Computed values

Compound & System & Theory & Remark & Result \\
\hline
methylated amorphous SiO2 (a model of SiOCH), with 2.8 Si-CH3 and 1.4 OH per nm², carrying the product of O-H* + Mo(NMe2)4 → O-Mo(NMe2)3* + HNMe2 & reaction Mo(NMe2)3* + H2 → MoH(NMe2)2* + HNMe2, 10 Pa gas pressure, 1.45 nm² cell & transition-state theory on optB88-vdW//r2SCAN+rVV10 & not checked against measurements; a bond of the adsorbed molecule is much longer than in the gas; a structure isn't fully relaxed; one patch of a glass that a learned potential made; the reference surface isn't in its lowest form; the reference surface relaxed to a lower form; the slab may have a lower form & log10 of the net rate per site in s⁻¹ at 150 °C, for this reaction in the absence of competing ones -11.0; log10 of the net rate per site in s⁻¹ at 250 °C, for this reaction in the absence of competing ones -8.5; log10 of the net rate per site in s⁻¹ at 350 °C, for this reaction in the absence of competing ones -6.8; log10 of the net rate per site in s⁻¹ at 450 °C, for this reaction in the absence of competing ones -5.6 \\
clean TiN(100) & reaction [C4H9S]* + Ru(cymene)(chd) → [C4H9S]Ru(cymene)* + chd (Ru(cymene)(chd) = (1,3-cyclohexadiene)(p-cymene)ruthenium) at a full inhibitor layer of butanethiol (bound by BuSH → C4H9S* + ½ H2; 5.6 per nm²), 10 Pa gas pressure, 1.78 nm² cell & transition-state theory on rev-vdW-DF2//r2SCAN+rVV10 & not checked against measurements; from a constrained structure, not a true saddle; its electronic state is in doubt; the final products' energy is unknown; the reference layer relaxed to a lower form; with estimated vibrations & log10 of the net rate per site in s⁻¹ at 150 °C, for this reaction in the absence of competing ones -79.8; log10 of the net rate per site in s⁻¹ at 250 °C, for this reaction in the absence of competing ones -65.0; log10 of the net rate per site in s⁻¹ at 350 °C, for this reaction in the absence of competing ones -55.0 \\
aminated monoclinic HfO2(001), with 3.8 bridging NH2 and 3.8 bridging OH per nm² & reaction O-H* + HfCl4 → O-HfCl3* + HCl at a full inhibitor layer of butanethiol (bound by BuSH + NH2* → C4H9S* + NH3; 3.8 per nm²), 1.06 nm² cell, gas at 10 Pa & transition-state theory on HSE06-D3(BJ)//r2SCAN+rVV10 & not checked against measurements; from a constrained structure, not a true saddle; other bonds change too; the slab has a lower form; the top is only an upper limit; the top may be a constrained point on the way into the layer; with estimated vibrations & log10 of the net rate per site in s⁻¹ at 150 °C, for this reaction in the absence of competing ones -1.7; log10 of the net rate per site in s⁻¹ at 250 °C, for this reaction in the absence of competing ones -1.5; log10 of the net rate per site in s⁻¹ at 350 °C, for this reaction in the absence of competing ones -1.4 \\
clean Cu(111) surface & reaction [C4H9S]* + Ru(PhEt)(Et-chd) → [C4H9S]Ru(PhEt)* + Et-chd (Ru(PhEt)(Et-chd) = (1-ethyl-1,4-cyclohexadiene)(ethylbenzene)ruthenium) at a full inhibitor layer of butanethiol (bound by BuSH → C4H9S* + ½ H2; 6.1 per nm²), 10 Pa gas pressure, 1.48 nm² cell & transition-state theory on r2SCAN+rVV10 & not checked against measurements; from a constrained structure, not a true saddle; its electronic state is in doubt; the final products' energy is unknown; with estimated vibrations & log10 of the net rate per site in s⁻¹ at 150 °C, for this reaction in the absence of competing ones -84.5; log10 of the net rate per site in s⁻¹ at 250 °C, for this reaction in the absence of competing ones -68.3; log10 of the net rate per site in s⁻¹ at 350 °C, for this reaction in the absence of competing ones -57.2 \\